First-principles data

Ba4MnPa3O12 [Im-3m] | r²SCAN | magnetic moment per atom: 0.30 μ_B/atom
PdPtBi4 [P4/mmm] | r²SCAN+rVV10 | lightness (L*): 79 | colour parameter a*: 2 | CIELAB b*: -6 | C*: 6
InPS4 [C222_1] | r²SCAN+rVV10 | average net Bader charge per In atom: 1.37 e | average net Bader charge per P atom: 1.57 e | average net Bader charge per S atom: -0.73 e
vanadium tungsten selenide V2WSe6 [C2/m] | r²SCAN+rVV10 | N_3d(E_F) of V in states/(eV·V atom): 0.55 | N_5d(E_F) of W in states/(eV·W atom): 0.33 | N_4p(E_F) of Se in states/(eV·Se atom): 0.13
GdZn3 intermetallic [Cmcm], 155Gd Mössbauer parameters | r²SCAN | δ(Gd) relative to the SmPd3 source: 0.43 mm/s | electric quadrupole interaction parameter eQV_zz for gadolinium: 2.11 mm/s | V_zz at the Gd nucleus: 4.79 ×10²¹ V/m² | η_Q(Gd): 0.64
Y4C2SeS [P-6m2] | r²SCAN | average electron effective mass: 0.29 m_0
CaLaGa2 intermetallic [Amm2] | r²SCAN | interband contribution to ε_2 at 3 eV: 8.1 | interband contribution to ε_2 at 5 eV: 8.4
La2AgZn3Sn4 [P-4m2] | r²SCAN | lightness (L*): 81 | colour parameter a*: -1 | CIELAB b*: 0.00 | C*: 1
La2NiCu2 intermetallic [C2/m] | r²SCAN | Re ε_r at 633 nm wavelength: -6.7 | Im(ε) at 633 nm: 18
Sc2Hf2Rh3 intermetallic [R-3m] | r²SCAN | N_3d(E_F) of Sc in states/(eV·Sc atom): 0.35 | N_5d(E_F) of Hf in states/(eV·Hf atom): 0.43 | N_4d(E_F) of Rh in states/(eV·Rh atom): 0.11
RbTl2ErBr6 [R3] | r²SCAN+rVV10 | in-plane (ab) electron effective mass: 1.6 m_0 | m_e*[001]: 0.87 m_0
rubidium zinc chloride RbZnCl3 [Cmc2_1] | r²SCAN+rVV10 | Rb 4p orbital occupancy per atom: 6.0 | normalized first moment of the occupied Rb 4p projected density of states about the VBM: -8.59 eV | Zn 3d orbital occupancy per atom: 10 | normalized first moment of the occupied Zn 3d projected density of states about the VBM: -4.86 eV | Cl 3p orbital occupancy per atom: 5.7 | normalized first moment of the occupied Cl 3p projected density of states about the VBM: -1.23 eV
PbTcO4Cl [Pmn21] | r²SCAN | first-neighbor distance r(Tc–O): 1.69 Å | first-neighbor distance r(Pb–O): 2.49 Å | first-neighbor distance r(Pb–Cl): 2.83 Å
HfPd6Cu intermetallic [P4/mmm] | r²SCAN | plasma frequency: 4.49 eV | v_F,rms: 4.15 ×10⁵ m/s | figure of merit ρ_0λ: 11.9 ×10⁻¹⁶ Ω m² | smallest principal plasma frequency: 4.20 eV | maximum plasma frequency: 4.62 eV | resistivity scaling figure of merit ρλ for the best axis: 11.4 ×10⁻¹⁶ Ω m²
LaYInGa intermetallic [P4mm] | r²SCAN | formation enthalpy: -0.63 eV per atom
Ta2TeSe2 [C2/m] | r²SCAN+rVV10 | unscreened plasma energy of the conduction electrons: 1.70 eV | lowest of the three principal unscreened plasma energies: 1.31 eV | lowest-energy plasmon: 20.13 eV | solar absorptance α_s (opaque): 63 % | visible light transmittance of a 10 nm film: 41 % | hyperbolic spectral bandwidth Δ(ħω): 0.00 eV
iridium tin antimonide Ir2SnSb [Pmc2_1] | r²SCAN | elastic constant C44: 88.1 GPa | elastic constant C55: 93.7 GPa | elastic constant C66: 57.5 GPa
BaIn2Ga4 intermetallic [Immm] | r²SCAN | Ba 5p orbital occupancy per atom: 5.9 | centroid of the occupied Ba 5p PDOS (E_F = 0): -13.70 eV | In 5s orbital occupancy per atom: 1.1 | centroid of the occupied In 5s PDOS (E_F = 0): -5.29 eV | In 5p orbital occupancy per atom: 1.8 | centroid of the occupied In 5p PDOS (E_F = 0): -3.24 eV
Mn2PuO6 [Pnnm] | r²SCAN+U | E_above_hull: 171 meV per atom | density: 6.76 g/cm3 | formation energy E_f calculated with spin–orbit coupling (SOC): -2.328 eV per atom
VFe4Ir intermetallic [F-43m] | r²SCAN | magnetic moment on the vanadium atom: -2.07 μB | magnetic moment on the iron atom: 2.68 μB | magnetic moment on the iridium atom: 0.60 μB
C14H10O2 [P-1] | r²SCAN+rVV10 | m_e* (DOS): 11 m_0 | effective DOS N_c (T = 300 K): 9.1e+20 per cm³ | energy separation to the next conduction band: 0.00 eV | effective mass of holes: 11 m_0 | hole density-of-states effective mass: 12 m_0 | VB effective density of states at 300 K: 1e+21 per cm³
Ba2Si3O8 [P21] | HSE | computed direct band gap: 6.28 eV | computed energy gap including spin-orbit interaction: 6.28 eV
lithium protactinium uranium oxide LiPa2UO8 [F222] | r²SCAN shifted to the HSE06 gap | static refractive index n(0): 2.18 | electronic dielectric constant: 4.75 | real part of the complex refractive index at 589 nm: 2.24 | Δn(λ → ∞): 0.060 | birefringence (λ = 589 nm): 0.059 | V_d: 25
Pd2Cu3Au3 intermetallic [Immm] | r²SCAN | average interband dielectric loss factor ε″ over the 800–2500 nm band: 25